Simulation summary

rev-vdW-DF2 predicts that a neutral Al-on-Ti antisite in Ti3Al (P63/mmc) (24-atom cell, Al-rich) (remark: doubtful: it includes the strain energy of another functional's geometry) has a defect formation energy of -0.55 eV.
r2SCAN-L predicts that Zr3Mo3N4 (R32) has a density of states within about 0.4 eV of the Fermi level of 0.506 states/eV per atom.
DFT-HSE06 predicts that a neutral Cr vacancy in Br₂CrFIn (P4/mmm) (30-site supercell) has a net spin moment of the cell of 18 μB and a largest spin moment on one atom of 3.200 μB.
PET-OMAD-S (machine-learned potential) gives Ca₄ClIN₂ (R3̄m) an elastic constant C44 of 36.34 GPa, a Poisson's ratio (Hill average) of 0.211, a longitudinal speed of sound in a polycrystal of 5.549 km/s, a transverse speed of sound in a polycrystal of 3.357 km/s and an elastic Debye temperature of 405.6 K.
HISS gives a Nb atom occupying a Fe lattice site (8-fold site) in xifengite (Fe₅Si₃) (substitution level 1/20) a density of states within about 0.4 eV of the Fermi level of 0.189 states/eV per atom, a spin polarisation near the Fermi level of 3.19 %, a net spin moment of the cell of 41.02 μB and a largest spin moment on one atom of 2.735 μB.
DFT-PBEsol predicts that the (112̄0) face of Co₄IrNi₃ (P3m1) (5.1 Å thick layer) has a surface energy of 2.79 J/m².
WC predicts that Cd₂Hg₂MgSe₅ (I4̄m2) (remark: doubtful: the gap is so narrow that the bands may be inverted) has a hole mass (harmonic mean over directions) of 0.084 m_e.
BEEF-vdW predicts that CsKO₄Pt₂ (Pm) has a density of states within about 0.4 eV of the Fermi level of 0.560 states/eV per atom.
mBEEF gives GeMoZr (Pnma) a density of states within about 0.4 eV of the Fermi level of 0.447 states/eV per atom.
DFT-PBEsol gives the (112̄0) face of Au₂InLa (P6₃/mmc) (12.0 Å thick layer) a surface energy of 0.98 J/m².
DFT-PBEsol gives MoO₅Rh (Pmma) a volume of 11.2 Å³ per atom.
DFT-HSE06 gives a neutral Se vacancy (next to 3 Ga) in a sheet of Ga₃InSSe₃ (48 atoms per supercell, pure elements as reference) a defect formation energy of 3.17 eV.